Calculated properties

amorphous InGaZnO_x (In/Ga/Zn molar ratio 5/1/3), O atom (bonded to 2 Ga and 2 Zn; 3.23 Å from the defect) at interstitial H (charge +1; as a hydroxyl; nearest metals Ga at 2.4 Å, Zn at 2.5 Å, Zn at 2.6 Å, Zn at 3.1 Å and Ga at 3.2 Å) by r2SCAN meta-GGA (remark: not checked against measurements; a learned potential made the glass; includes a lasting rearrangement of the glass; without the cell's charged background, about 0.2 eV higher per unit of positive charge; with the core hole its sign may differ) -> O 1s binding energy shift in the initial-state approximation, relative to the O mean in the pristine film 0.62 eV, initial-state ΔBE(O 1s) vs. the same atom without the defect -0.12 eV
HCl on Ru(0001) with every fcc hollow filled by H, 0.99 intact molecules per nm² by vdW-DF2 (remark: not checked against measurements) -> adsorption energy (negative if bound) -0.15 eV
gaseous InH2(AsH3), name: (arsine)dihydridoindium by ωB97M-V//ωB97X-D3(BJ) -> In 5p character of the vertically ionized orbital 54 %, In 5s character of the vertically ionized orbital 20 %, H 1s character of the vertically ionized orbital 16 %, weight of the vertical-ionisation hole orbital outside the span of the occupied free-atom shells 8 %, rms radius of the orbital vacated by ionization without geometry relaxation 2.0 Å
bare Co(0001) surface, reaction Ru(tmm)(CO)3 → C7H5O3Ru* + H* (by C-H scission; Ru(tmm)(CO)3 = tricarbonyl(trimethylenemethane)ruthenium) at a full inhibitor layer of 3-hexyne (bound by hexyne → C6H9* + ½ H2; 3.4 per nm²), less one molecule per cell,, 1.47 nm² supercell by rev-vdW-DF2//r2SCAN+rVV10 (remark: not checked against measurements; an unconfirmed saddle; the reference layer relaxed to a lower form) -> transition-state energy relative to the separated reactants 0.20 eV, barrier height measured from the adsorbed state 0.94 eV, transition-state destabilization by the inhibitor (positive if raised), inhibited minus uninhibited surface at their respective best sites 2.39 eV
amorphous In-Ga oxide (In:Ga = 2:1), In atom (bonded to 5 O at 2.06 to 2.45 Å), defect-free, quenched sample 1 by LAK on r2SCAN geometries (remark: such values missed their lab check, which had only other elements; a learned potential made the glass) -> ¹¹⁵In quadrupolar coupling constant C_Q 260 MHz
wurtzite-type Al0.67Sc0.33N with zinc substituted on 4.17% and hafnium on 4.17% of the cation sites, σ = 0, single SQS configuration, Al28Sc16Hf2Zn2N48 by DFT (PBEsol) (remark: the same calculation in r2SCAN+rVV10 missed its lab check) -> k_t² 28.3 %
isolated Ca atom on suspended single-layer h-BN with a V_B defect whose 3 nearest-neighbour atoms are replaced by O, in its adsorbed configuration by r2SCAN+rVV10 (remark: this method missed its lab check) -> vertical distance from the sheet midplane 2.07 Å
amorphous InGaZnO_x (In/Ga/Zn molar ratio 1/1/2), O atom (bonded to 2 In and 1 Ga; 3.51 Å from the defect) at interstitial H (charge +1; as a hydroxyl; nearest metals Ga at 2.4 Å, Zn at 2.5 Å, Ga at 3.2 Å, In at 3.3 Å and In at 3.6 Å) by r2SCAN meta-GGA (remark: not checked against measurements; a learned potential made the glass; without the cell's charged background, about 0.2 eV higher per unit of positive charge; with the core hole its sign may differ) -> O 1s binding energy shift in the initial-state approximation, relative to the O mean in the pristine film 0.00 eV, initial-state ΔBE(O 1s) vs. the same atom without the defect 0.27 eV
protolytic elimination of HCl from SiCl4 + HN(CH3)2 to form SiCl3N(CH3)2 in the gas phase by PBE0-D3(BJ)//ωB97X-D3(BJ) -> ΔH_rxn at 298 K 10.7 kJ/mol
2H-MoS2 (P63/mmc) with V on 2% of the Mo sites (3.7×10²⁰ cm⁻³), bulk layered crystal, periodic array of neutral dopants, at the undoped r2SCAN+rVV10 lattice, no spin-orbit coupling by r2SCAN on r2SCAN+rVV10 geometries (remark: not checked against measurements) -> M_rms·V_cell for dopant scattering of holes (q = 0.46 Å⁻¹, states 0.31 eV from E_v) 110 eV Å³
low-density amorphous InGaZnO4 (5.53 g/cm³), O atom (bonded to 1 In, 1 Ga and 2 Zn at 1.91 to 2.09 Å), defect-free, melt-quenched sample 4 by HSE06 on r2SCAN geometries (remark: such values missed their lab check; a learned potential made the glass) -> oxygen-17 quadrupolar coupling C_Q 2.47 MHz
amorphous Si3N4 with 4.3 NH2 and 4.3 NH per nm², surface N atom (bonded to H and Si, and to C of the adsorbate; 0.5 Å below the adsorbate-free surface's top heavy atom) beside reacted 3-hexyne (inserted into a surface Si-N bond), coverage 0.86 per nm² by r2SCAN on r2SCAN+rVV10 geometries (remark: one small patch, and a learned potential made the glass; the surface is metastable, as it has a lower form; other products may be lower) -> Q_Bader of N (ground state) -1.65 e, Bader charge of N with the core hole (hole charge included) -1.41 e